Simulation summary

r2SCAN gives TaPd9In2 (space group I4/mmm) a calculated density of 12.07 g/cm³, a mean nearest-neighbour (NN) spacing of 2.753 angstrom, a lattice parameter a of 5.623 angstrom, a lattice parameter c of 23.81 angstrom and an average distance between In and its 12 nearest neighbours of 2.822 angstrom.
r2SCAN predicts that Ti2CoIr3 (space group R-3m) has a calculated density of 13.71 g/cm³, a mean nearest-neighbour (NN) spacing of 2.573 angstrom, a lattice parameter a of 5.133 angstrom, a lattice parameter c of 11.65 angstrom, an average distance between Co and its 6 nearest neighbours of 2.442 angstrom and an average distance between Ir and its 6 nearest neighbours of 2.525 angstrom.
r2SCAN predicts that Si5Ge3C2 (space group Cm, no. 8) has a calculated density of 3.853 g/cm³, a mean nearest-neighbour (NN) spacing of 2.039 angstrom, a lattice parameter a of 12.01 angstrom, a b lattice parameter of 3.571 angstrom, a lattice parameter c of 8.854 angstrom and a conventional unit cell angle β of 119.8 deg.
r2SCAN predicts that PbSnRb2KCl8 (space group P-1, no. 2) has a calculated density of 2.537 g/cm³, a mean nearest-neighbour (NN) spacing of 2.808 angstrom, a lattice parameter a of 8.497 angstrom, a b lattice parameter of 8.983 angstrom, a lattice parameter c of 9.265 angstrom and an average distance between Pb and its 6 nearest neighbours of 2.924 angstrom.
r2SCAN gives Zn2Ag3CuGe2Se8 (space group C2, no. 5) a calculated density of 5.586 g/cm³, a mean nearest-neighbour (NN) spacing of 2.446 angstrom, a lattice parameter a of 7.992 angstrom, a b lattice parameter of 12.04 angstrom, a lattice parameter c of 7.998 angstrom and a conventional unit cell angle β of 90.03 deg.
r2SCAN gives Po2S3O (space group Pn-3m) a calculated density of 6.686 g/cm³, a mean nearest-neighbour (NN) spacing of 2.775 angstrom, a lattice parameter a of 6.410 angstrom, an average distance between O and its 4 nearest neighbours of 2.775 angstrom and an average distance between S and its 4 nearest neighbours of 2.775 angstrom.
r2SCAN predicts that AlGa2NiRu2Ti2Hf (space group Amm2, no. 38) has a calculated density of 8.579 g/cm³, a mean nearest-neighbour (NN) spacing of 2.532 angstrom, a lattice parameter a of 3.144 angstrom, a b lattice parameter of 12.35 angstrom, a lattice parameter c of 6.993 angstrom and an average distance between Ti and its 13 nearest neighbours of 2.854 angstrom.
r2SCAN gives CoPdPt3Ni4 (space group Fmm2) a calculated density of 14.03 g/cm³, a mean nearest-neighbour (NN) spacing of 2.571 angstrom, a lattice parameter a of 3.695 angstrom, a b lattice parameter of 11.23 angstrom, a lattice parameter c of 11.23 angstrom and an average distance between Pt and its 12 nearest neighbours of 2.647 angstrom.
r2SCAN predicts that AlZnV3TiC2 (space group Cm, no. 8) has a calculated density of 5.378 g/cm³, a mean nearest-neighbour (NN) spacing of 2.190 angstrom, a lattice parameter a of 26.93 angstrom, a b lattice parameter of 2.925 angstrom, a lattice parameter c of 5.059 angstrom and a conventional unit cell angle β of 100.7 deg.
r2SCAN gives Pb3SnLa4O4 (space group I4mm, no. 107) a calculated density of 7.819 g/cm³, a mean nearest-neighbour (NN) spacing of 2.654 angstrom, a lattice parameter a of 5.860 angstrom, a lattice parameter c of 16.82 angstrom, an average distance between Sn and its 4 nearest neighbours of 3.195 angstrom and an average distance between Pb and its 4 nearest neighbours of 3.204 angstrom.
r2SCAN gives Ag2Cu3Rh4 (space group Imm2, no. 44) a calculated density of 10.88 g/cm³, a mean nearest-neighbour (NN) spacing of 2.602 angstrom, a lattice parameter a of 3.849 angstrom, a b lattice parameter of 8.119 angstrom, a lattice parameter c of 7.993 angstrom and an average distance between Cu and its 12 nearest neighbours of 2.673 angstrom.
HSE06+D3 gives Hg3AsPCl2 (space group P1, no. 1) a calculated density of 6.434 g/cm³, a mean nearest-neighbour (NN) spacing of 2.396 angstrom, an average distance between As and its 3 nearest neighbours of 2.460 angstrom and an average distance between P and its 3 nearest neighbours of 2.396 angstrom.
r2SCAN+D3(BJ) gives SnGe2SSe5 (space group Cm, no. 8) a calculated density of 5.405 g/cm³, a mean nearest-neighbour (NN) spacing of 2.519 angstrom, a lattice parameter a of 6.318 angstrom, a b lattice parameter of 10.91 angstrom, a lattice parameter c of 6.156 angstrom and a conventional unit cell angle β of 90.70 deg.
PBEsol predicts that Ta3KRb2O9 (space group P3m1, no. 156) has a calculated density of 7.678 g/cm³, a mean nearest-neighbour (NN) spacing of 2.133 angstrom, a lattice parameter a of 5.676 angstrom, a lattice parameter c of 6.952 angstrom and an average distance between Ta and its 3 nearest neighbours of 1.964 angstrom.
PBEsol predicts that Ni6Au4PdMn (space group Pmm2, no. 25) has a calculated density of 13.55 g/cm³, a mean nearest-neighbour (NN) spacing of 2.544 angstrom, a lattice parameter a of 2.729 angstrom, a b lattice parameter of 4.326 angstrom, a lattice parameter c of 13.51 angstrom and an average distance between Pd and its 12 nearest neighbours of 2.708 angstrom.
HSE06 gives Sr4RbCs3Sb4 (space group I4mm, no. 107) a calculated density of 3.819 g/cm³, a mean nearest-neighbour (NN) spacing of 3.492 angstrom, a lattice parameter a of 8.080 angstrom, a lattice parameter c of 17.60 angstrom, an average nearest-neighbor distance for rubidium atoms of 3.792 angstrom and an average nearest-neighbor distance for cesium atoms of 3.833 angstrom.